Simulation summary

| Formula | Case | Functional | Remark | Result |
|---|---|---|---|---|
| cleavage of the W–O bond by aqueous F⁻ in the WO₂(OH)-OWO₂OH cluster model of WO₃ | 3 added explicit waters, c(etchant) = 1 mol/L, via initial addition of the new group to the metal | LC-ωPBE-D3(BJ)/SMD//B3LYP-D4 | this method missed its lab check; includes the metal's uptake of water; the metal may hold too few waters; forms with a further bridge, which can be much lower, were left out | Gibbs free energy of the reactant complex relative to the separated reactants at 25 °C -25.2 kJ mol⁻¹; free energy of TS1 (W–F formation with H transfer) relative to the isolated reactants at 25 °C -5.8 kJ mol⁻¹; Gibbs free energy of the first intermediate (bond intact, new non-water ligand on the metal) relative to the separated reactants at 25 °C -60.8 kJ mol⁻¹; G(TS2) − G(separated reactants) for H transfer at 25 °C -36.1 kJ mol⁻¹; Gibbs free energy of the second intermediate (bond intact, new non-water ligand on the metal) relative to the separated reactants at 25 °C -39.4 kJ mol⁻¹; Gibbs free energy change from the isolated reactants to transition state 3 (tungsten–oxygen bond scission) at 25 °C -22.1 kJ mol⁻¹ |
| 4H-silicon carbide | Rh_C defect, at the 2a Wyckoff position with 4 Si nearest neighbours, average distance 1.89 Å | HSE06 | a charge may not be stable | ZPL position for hole capture by a center of charge 0 2.46 eV; relaxation energy E_rel (hole capture, initial charge 0) 0.89 eV; average phonon energy ⟨ħω⟩ for hole trapping at a defect of charge 0 51 meV; classical nonradiative hole-trapping barrier (defect charge 0 before capture) 0.70 eV; emission peak energy for radiative hole capture in charge state 0 1.57 eV; emission bandwidth at 300 K for hole capture by a center of charge 0 0.58 eV |
| elementary step CH₃NH* → CH₂NH* + H* on the Ni-terminated (100) surface of δ-Ni₂Si (axes b < a < c) | - | RPBE//rev-vdW-DF2 | - | energy barrier for the surface reaction from the adsorbed initial state 1.04 eV |
| N_O defect in amorphous InGaZnO₄ with a low mass density of 5.24 g cm⁻³ | oxygen position formerly bound to one gallium (1.87 Å) and two indium atoms (2.11, 2.15 Å) | DD-PBE0 | a learned potential made the glass; not checked against measurements, and a related check on crystals missed; a single hole may be bound too weakly; one site in one model | (0/+) level's depth below the conduction band minimum 1.53 eV; (-/0) level's depth below the conduction band minimum 1.87 eV; (0/+) level relative to the valence band maximum 2.28 eV; (-/0) level relative to the valence band maximum 1.94 eV |
| F-43m phase of InP with Te-for-P substitution at 6.25% of the P positions (doping level 1.2×10²¹ cm⁻³) | periodic dopant array, charge state q = 0, cell fixed to the undoped r2SCAN+rVV10 lattice, no SOC | HSE06 on r2SCAN geometries | this method missed its lab check; the sampled k-points may miss some valleys | E_F − E_V 2.461 eV; upward shift of the absorption onset energy 1.204 eV; optical m* for n-type carriers 0.289 m_0; intraband plasma frequency 2.42 eV |
| perovskite CaTiO3 | stress-free, space group Pnma, pseudocubic axes a ≤ b ≤ c | LDA | not checked against measurements | avg. ∠M–X–M (X = anion linking MX₆ octahedra) 153.0 °; largest departure of a unit-cell angle from 90° 1.2 ° |
| the gas-phase dissociative electron attachment e⁻ + HfCl3(OSiH3) → HfCl2(OSiH3) + Cl⁻ | - | PBE0-D3(BJ)//ωB97X-D3(BJ) | not checked against measurements | thermochemical threshold at 0 K 1.71 eV |
| gas-phase dissociation Pt(MeCp)Me2⁻ → PtMe2⁻ + MeCp | - | ωB97M-V//ωB97X-D3(BJ) | not checked against measurements | reaction energy for dissociation at 0 K 2.97 eV |
| bare (110) face of tungsten | HfCl4 adsorbed on a full inhibitor layer of benzenethiol (bound by PhSH → C6H5* + S* + ½ H2; 2.0 per nm²), cell footprint 1.48 nm² | transition-state theory on rev-vdW-DF2//r2SCAN+rVV10 | not checked against measurements; with estimated vibrations | Arrhenius desorption activation energy of the intact molecule at 250 °C 1.04 eV; base-10 logarithm of the rate constant for desorption of the intact molecule in s⁻¹ at 150 °C 5.9; base-10 logarithm of the rate constant for desorption of the intact molecule in s⁻¹ at 250 °C 8.3; base-10 logarithm of the rate constant for desorption of the intact molecule in s⁻¹ at 350 °C 9.9 |
| gas-phase reaction AlHI2 → AlHI + I | - | ωB97M(2)//PBE0-D3(BJ) | not checked against measurements | ΔH_298K of reaction 340.0 kJ mol⁻¹ |
| slab model of the orthorhombic Pca21 Hf₀.₅Zr₀.₅O₂ (111) surface (free-standing, 5 cation layers) | polar axis c, Hf and Zr in alternate planes, at +1.5% biaxial strain, with 1 × (OH⁻ added on the positive face and H⁺ added on the negative face) per 47 Å² cell | r2SCAN+rVV10 | not checked against measurements | average cation–OH bond length for 2-fold coordinated OH on the positive polar surface 2.29 Å; average Bader charge q_B of OH bridging 2 cations on the positively polarised face -0.69 e |
| the gas-phase protolysis RhCl3 + CH3OH → Rh(CH3O)Cl2 + HCl | - | collision-limit rate theory on PW6B95-D3(BJ)//ωB97X-D3(BJ) | the same calculation in ωB97M-V missed its lab check on rates; no saddle was found, and the real rate may be far lower; a ground state's spin is unsure | log10 rate constant (upper bound, cm3 molecule-1 s-1, 100 °C, high-P limit) -12.6; log10 rate constant (upper bound, cm3 molecule-1 s-1, 200 °C, high-P limit) -12.0; log10 rate constant (upper bound, cm3 molecule-1 s-1, 300 °C, high-P limit) -11.6; log10 rate constant (upper bound, cm3 molecule-1 s-1, 400 °C, high-P limit) -11.4 |